Computed values

## La3FeGaS7 in P63
DFT (r2SCAN) results
root-mean-square displacement of La along one axis at 0 K: 0.038 Å
root-mean-square displacement of Fe along one axis at 0 K: 0.051 Å
root-mean-square displacement of Ga along one axis at 0 K: 0.043 Å
root-mean-square displacement of S along one axis at 0 K: 0.053 Å